crystal  space group  theory  formation energy [eV/atom]
rhombohedral YOI  R-3m  HSE06+D3  -2.9
cubic RuMn6Ge  Fm-3m  r2SCAN  -0.1
tetragonal Be4Fe8Th  I4/mmm  r2SCAN  0.0
orthorhombic Pa2CdO6  Immm  r²SCAN+U  -3.4
tetragonal PtSbI  P4_2/mmc  r²SCAN+rVV10  -0.4
orthorhombic Co2Zr2MgSi3  Cmcm  r2SCAN  -0.7
trigonal Co3LiNaS4  P3m1  r²SCAN+rVV10  -0.8
triclinic Co3Ba2O8  P-1  r²SCAN+U  -1.6